{"compound": "clean c-TaN(100) with a distorted structure", "system": "Si atom (bonded to 3 H and N, and to N of the surface) of intact adsorbed trisilylamine, adsorption density 0.65 nm⁻²", "method": "RPBE ΔSCF on r2SCAN+rVV10 geometries", "remark": "not checked against measurements; the thin slab distorts; the surface is metastable, as it has a lower form; the slab is probably too thin, so it may be 0.4 eV off; at best metastable, as a reacted form is lower; a bond of the surface opens", "core-level Si 2p3/2 binding-energy shift (relative to Si bonded to 3 H and N in gaseous SiH3(NSi2H6), after adding the adsorbate-free surface's work function) [eV]": -2.06}
{"compound": "clean Ge(100)-p(2×2) surface with asymmetric dimers", "system": "Si atom (bonded to 3 Cl and Si, and to Ge of the surface) of intact adsorbed Si2Cl6, adsorption density 0.78 nm⁻²", "method": "HSE06 ΔSCF on r2SCAN+rVV10 geometries", "remark": "not checked against measurements; at best metastable, as a reacted form is lower", "core-level Si 2p3/2 binding-energy shift (relative to Si bonded to 3 Cl and Si in gaseous Si2Cl6) [eV]": -2.77}
{"compound": "bare (110)-oriented tantalum surface", "system": "Si atom (in ClSi; bonded to Cl, and to 4 Ta of the surface) of reacted SiHCl3 (split into ClSi (on Ta), H (on Ta) and 2 × Cl (on Ta)), adsorption density 0.81 nm⁻²", "method": "r2SCAN ΔSCF on r2SCAN+rVV10 geometries", "remark": "not checked against measurements; other products may be lower", "core-level Si 2p3/2 binding-energy shift (relative to Si bonded to H and 3 Cl in gaseous SiHCl3, after adding the adsorbate-free surface's work function) [eV]": -5.77, "initial-state part of the Si 2p3/2 shift (relative to Si bonded to H and 3 Cl in gaseous SiHCl3, after adding the adsorbate-free surface's work function) [eV]": -2.11, "final-state (screening) part of the Si 2p3/2 shift (relative to Si bonded to H and 3 Cl in gaseous SiHCl3, after adding the adsorbate-free surface's work function) [eV]": -3.66}
{"compound": "bare (110)-oriented tungsten surface", "system": "Si atom (in C5H13O2Si; bonded to 2 O and C, and to W of the surface) of reacted Si(nPr)(OMe)3 (split into C5H13O2Si (on W) and CH3O (on W)), adsorption density 0.67 nm⁻²", "method": "PBEsol ΔSCF on r2SCAN+rVV10 geometries", "remark": "not checked against measurements; other products may be lower", "core-level Si 2p3/2 binding-energy shift (relative to Si bonded to 3 O and C in gaseous Si(nPr)(OMe)3, after adding the adsorbate-free surface's work function) [eV]": -1.28}
{"compound": "bare Re(0001)", "system": "Si atom (in C3H9Si; bonded to 3 C, and to 3 Re of the surface) of the adsorbed product of the step SiMe3(NMe2) → SiMe3* + NMe2*, coverage 0.95 per nm²", "method": "r2SCAN ΔSCF on r2SCAN+rVV10 geometries", "remark": "not checked against measurements; the product may have lower forms", "core-level Si 2p3/2 binding-energy shift (relative to Si bonded to N and 3 C in gaseous SiMe3(NMe2), after adding the adsorbate-free surface's work function) [eV]": -1.01, "initial-state part of the Si 2p3/2 shift (relative to Si bonded to N and 3 C in gaseous SiMe3(NMe2), after adding the adsorbate-free surface's work function) [eV]": 1.73, "final-state (screening) part of the Si 2p3/2 shift (relative to Si bonded to N and 3 C in gaseous SiMe3(NMe2), after adding the adsorbate-free surface's work function) [eV]": -2.74}
{"compound": "clean p(2×2)-reconstructed Si0.5Ge0.5(100) surface with asymmetric dimers", "system": "Si atom (bonded to 2 H and 2 I) of intact adsorbed SiH2I2, adsorption density 0.82 nm⁻²", "method": "PBEsol ΔSCF on r2SCAN+rVV10 geometries", "remark": "not checked against measurements; one random arrangement of the alloy; at best metastable, as a reacted form is lower; less sure, as electrons probably drifted into a level that the hole pulls down", "core-level Si 2p3/2 binding-energy shift (relative to Si bonded to 2 H and 2 I in gaseous SiH2I2) [eV]": -1.33}
{"compound": "bare β-Ga2O3(010)", "system": "Si atom (in SiH3; bonded to 3 H, and to O of the surface) of reacted SiH4 (split into SiH3 (on O) and H (on Ga)), coverage 0.73 per nm²", "method": "PBEsol ΔSCF on r2SCAN+rVV10 geometries", "remark": "not checked against measurements; the surface is metastable, as it has a lower form; other products may be lower", "core-level Si 2p3/2 binding-energy shift (relative to Si bonded to 4 H in gaseous SiH4) [eV]": -0.10}
{"compound": "hydroxylated bixbyite In2O3(111) surface with 3.4 bridging OH groups per nm²", "system": "Si atom (in Cl5Si2; bonded to 3 Cl and Si) of the adsorbed product of the step O-H* + Si2Cl6 → O-Si(SiCl3)Cl2* + HCl (SiCl3 = trichlorosilyl), adsorption density 0.56 nm⁻²", "method": "PBEsol ΔSCF on r2SCAN+rVV10 geometries", "remark": "not checked against measurements; the product may have lower forms", "core-level Si 2p3/2 binding-energy shift (relative to Si bonded to 3 Cl and Si in gaseous Si2Cl6) [eV]": -2.31}
{"compound": "wurtzite ZnO(10-10) hydroxylated to 3.0 terminal and 3.0 bridging OH plus 3.0 adsorbed H2O per nm²", "system": "Si atom (in Cl3Si; bonded to 3 Cl, and to O of the surface) of the adsorbed product of the step O-H* + SiCl4 → O-SiCl3* + HCl, adsorption density 0.75 nm⁻²", "method": "PBEsol ΔSCF on r2SCAN+rVV10 geometries", "remark": "not checked against measurements; the product may have lower forms", "core-level Si 2p3/2 binding-energy shift (relative to Si bonded to 4 Cl in gaseous SiCl4) [eV]": -2.42}
{"compound": "bare Pt(111)", "system": "Si atom (in Cl3Si; bonded to 3 Cl, and to Pt of the surface) of the adsorbed product of the step SiCl4 → SiCl3* + Cl*, coverage 0.94 per nm²", "method": "r2SCAN ΔSCF on r2SCAN+rVV10 geometries", "remark": "not checked against measurements; the program warned about the relaxation's electronic state; the product may have lower forms", "core-level Si 2p3/2 binding-energy shift (relative to Si bonded to 4 Cl in gaseous SiCl4, after adding the adsorbate-free surface's work function) [eV]": -3.00, "initial-state part of the Si 2p3/2 shift (relative to Si bonded to 4 Cl in gaseous SiCl4, after adding the adsorbate-free surface's work function) [eV]": -0.46, "final-state (screening) part of the Si 2p3/2 shift (relative to Si bonded to 4 Cl in gaseous SiCl4, after adding the adsorbate-free surface's work function) [eV]": -2.54}
{"compound": "bare (111)-oriented copper surface", "system": "Si atom (in a molecule with no bond to the surface; bonded to C and 3 Cl) of intact adsorbed Si(nPr)Cl3, adsorption density 1.14 nm⁻²", "method": "r2SCAN ΔSCF on r2SCAN+rVV10 geometries", "remark": "not checked against measurements; at best metastable, as a reacted form is lower; a charge-transfer final state, so the main line may lie higher", "core-level Si 2p3/2 binding-energy shift (relative to Si bonded to C and 3 Cl in gaseous Si(nPr)Cl3, after adding the adsorbate-free surface's work function) [eV]": -1.09, "final-state (screening) part of the Si 2p3/2 shift (relative to Si bonded to C and 3 Cl in gaseous Si(nPr)Cl3, after adding the adsorbate-free surface's work function) [eV]": -1.81}
{"compound": "bare (110)-oriented molybdenum surface", "system": "Si atom (in C2H6FSi; bonded to F and 2 C, and to 2 Mo of the surface) of reacted SiMe3F (split into C2H6FSi (on Mo) and CH3 (on Mo)), adsorption density 0.89 nm⁻²", "method": "PBEsol ΔSCF on r2SCAN+rVV10 geometries", "remark": "not checked against measurements; other products may be lower", "core-level Si 2p3/2 binding-energy shift (relative to Si bonded to F and 3 C in gaseous SiMe3F, after adding the adsorbate-free surface's work function) [eV]": -1.66}
{"compound": "bare hexagonal La2O3(0001)", "system": "Si atom (in SiH3; bonded to 3 H, and to O of the surface) of reacted Si2H6 (split into SiH3 (on O) and SiH3 (on La)), coverage 0.83 per nm²", "method": "r2SCAN ΔSCF on r2SCAN+rVV10 geometries", "remark": "not checked against measurements; other products may be lower; a little less sure, as it converged slowly", "core-level Si 2p3/2 binding-energy shift (relative to Si bonded to 3 H and Si in gaseous Si2H6) [eV]": -0.75, "final-state (screening) part of the Si 2p3/2 shift (relative to Si bonded to 3 H and Si in gaseous Si2H6) [eV]": -0.96}
{"compound": "bare TiN(100)", "system": "Si atom (in SiH3; bonded to 3 H, and to N of the surface) of reacted SiH3Cl (split into SiH3 (on N and Ti) and Cl (on Ti)), coverage 0.86 per nm²", "method": "RPBE ΔSCF on r2SCAN+rVV10 geometries", "remark": "not checked against measurements; other products may be lower", "core-level Si 2p3/2 binding-energy shift (relative to Si bonded to 3 H and Cl in gaseous SiH3Cl, after adding the adsorbate-free surface's work function) [eV]": -3.76}
{"compound": "hydroxylated α-Al2O3(1-102), with 4.1 terminal OH and 4.1 bridging OH per nm²", "system": "Si atom (in Cl3Si; bonded to 3 Cl, and to O of the surface) of reacted SiCl4 (split into Cl3Si (on O) and Cl (on Al)), coverage 0.82 per nm²", "method": "r2SCAN ΔSCF on r2SCAN+rVV10 geometries", "remark": "not checked against measurements; other products may be lower", "core-level Si 2p3/2 binding-energy shift (relative to Si bonded to 4 Cl in gaseous SiCl4) [eV]": -0.75, "initial-state part of the Si 2p3/2 shift (relative to Si bonded to 4 Cl in gaseous SiCl4) [eV]": 0.08, "final-state (screening) part of the Si 2p3/2 shift (relative to Si bonded to 4 Cl in gaseous SiCl4) [eV]": -0.83}
{"compound": "a-SiO2 with OH coverage of 4.1 nm⁻²", "system": "Si atom (in C3H9OSi; bonded to H, O and C, and to O of the surface) of the adsorbed product of the step O-H* + SiHMe(OEt)2 → O-SiHMe(OEt)* + EtOH, adsorption density 0.69 nm⁻²", "method": "PBEsol ΔSCF on r2SCAN+rVV10 geometries", "remark": "not checked against measurements; one small patch, and a learned potential made the glass; the surface is metastable, as it has a lower form; the product may have lower forms", "core-level Si 2p3/2 binding-energy shift (relative to Si bonded to H, 2 O and C in gaseous SiHMe(OEt)2) [eV]": 0.49}
{"compound": "clean Cu2O(111)", "system": "Si atom (in H8NSi3; bonded to 3 H and N, and to Cu of the surface) of reacted trisilylamine (split into H8NSi3 (on Cu and O) and H (on Cu)), adsorption density 0.81 nm⁻²", "method": "PBEsol ΔSCF on r2SCAN+rVV10 geometries", "remark": "not checked against measurements; another termination may be more stable; the surface is metastable, as it has a lower form; other products may be lower", "core-level Si 2p3/2 binding-energy shift (relative to Si bonded to 3 H and N in gaseous SiH3(NSi2H6)) [eV]": -0.56}
{"compound": "fluorinated m-HfO2(001) with 7.6 bridging F/nm²", "system": "Si atom (in SiH3; bonded to 3 H, and to O of the surface) of reacted trisilylamine (split into H6NSi2 (on Hf) and SiH3 (on O)), adsorption density 0.95 nm⁻²", "method": "r2SCAN ΔSCF on r2SCAN+rVV10 geometries", "remark": "not checked against measurements; one of several forms of this termination; the surface is metastable, as it has a lower form; other products may be lower", "core-level Si 2p3/2 binding-energy shift (relative to Si bonded to 3 H and N in gaseous SiH3(NSi2H6)) [eV]": 0.24, "initial-state part of the Si 2p3/2 shift (relative to Si bonded to 3 H and N in gaseous SiH3(NSi2H6)) [eV]": 1.35, "final-state (screening) part of the Si 2p3/2 shift (relative to Si bonded to 3 H and N in gaseous SiH3(NSi2H6)) [eV]": -1.11}
{"compound": "bare (-111) surface of monoclinic ZrO2", "system": "Si atom (in C3H9Si; bonded to 3 C, and to O of the surface) of reacted SiMe3F (split into C3H9Si (on O) and F (on Zr)), adsorption density 0.75 nm⁻²", "method": "PBEsol ΔSCF on r2SCAN+rVV10 geometries", "remark": "not checked against measurements; other products may be lower", "core-level Si 2p3/2 binding-energy shift (relative to Si bonded to F and 3 C in gaseous SiMe3F) [eV]": -1.12}
{"compound": "beta-Si3N4 (0001) (clean surface)", "system": "Si atom (in Cl2Si; bonded to 2 Cl, and to 3 N of the surface) of the adsorbed product of the step SiCl3* → SiCl2* + Cl* (earlier: Si2Cl6 dissociates at its bond to SiCl3; SiCl3 = trichlorosilyl), adsorption density 0.67 nm⁻²", "method": "r2SCAN ΔSCF on r2SCAN+rVV10 geometries", "remark": "not checked against measurements; the surface is metastable, as it has a lower form; the product may have lower forms", "core-level Si 2p3/2 binding-energy shift (relative to Si bonded to 3 Cl and Si in gaseous Si2Cl6) [eV]": -0.13, "initial-state part of the Si 2p3/2 shift (relative to Si bonded to 3 Cl and Si in gaseous Si2Cl6) [eV]": 1.19, "final-state (screening) part of the Si 2p3/2 shift (relative to Si bonded to 3 Cl and Si in gaseous Si2Cl6) [eV]": -1.32}
{"compound": "(2×1)-reconstructed Si(100) surface with one Si–OH and one Si–H per dimer, all Si–OH on the same side of the row", "system": "Si atom (bonded to 2 F, and to O of the surface) of intact adsorbed SiF2, adsorption density 0.85 nm⁻²", "method": "HSE06 ΔSCF on r2SCAN+rVV10 geometries", "remark": "not checked against measurements; the surface is metastable, as it has a lower form; at best metastable, as a reacted form is lower", "core-level Si 2p3/2 binding-energy shift (relative to Si bonded to 2 F in gaseous SiF2) [eV]": -3.64}
{"compound": "clean InP(110)", "system": "Si atom (in Cl3Si; bonded to 3 Cl, and to P of the surface) of the adsorbed product of the step Si2Cl6 → SiCl3* + SiCl3* (SiCl3 = trichlorosilyl), adsorption density 0.68 nm⁻²", "method": "r2SCAN ΔSCF on r2SCAN+rVV10 geometries", "remark": "not checked against measurements; the product may have lower forms", "core-level Si 2p3/2 binding-energy shift (relative to Si bonded to 3 Cl and Si in gaseous Si2Cl6) [eV]": -1.24, "initial-state part of the Si 2p3/2 shift (relative to Si bonded to 3 Cl and Si in gaseous Si2Cl6) [eV]": 0.47, "final-state (screening) part of the Si 2p3/2 shift (relative to Si bonded to 3 Cl and Si in gaseous Si2Cl6) [eV]": -1.71}
{"compound": "clean GaN(10-10)", "system": "Si atom (in C2H7Si; bonded to H and 2 C, and to N of the surface) of reacted SiHMe3 (split into C2H7Si (on N) and CH3 (on Ga)), adsorption density 1.01 nm⁻²", "method": "PBEsol ΔSCF on r2SCAN+rVV10 geometries", "remark": "not checked against measurements; other products may be lower", "core-level Si 2p3/2 binding-energy shift (relative to Si bonded to H and 3 C in gaseous SiHMe3) [eV]": 0.03}
{"compound": "bare (0001)-oriented cobalt surface", "system": "Si atom (bonded to 3 H and N, and to 2 Co of the surface) of intact adsorbed trisilylamine, adsorption density 1.19 nm⁻²", "method": "r2SCAN ΔSCF on r2SCAN+rVV10 geometries", "remark": "not checked against measurements; at best metastable, as a reacted form is lower", "core-level Si 2p3/2 binding-energy shift (relative to Si bonded to 3 H and N in gaseous SiH3(NSi2H6), after adding the adsorbate-free surface's work function) [eV]": -1.67, "initial-state part of the Si 2p3/2 shift (relative to Si bonded to 3 H and N in gaseous SiH3(NSi2H6), after adding the adsorbate-free surface's work function) [eV]": 1.34, "final-state (screening) part of the Si 2p3/2 shift (relative to Si bonded to 3 H and N in gaseous SiH3(NSi2H6), after adding the adsorbate-free surface's work function) [eV]": -3.01}